DFT results

Ir3PtGa4 (P4/mmm) by DFT (PBEsol) → volume 14.0 Å³ per atom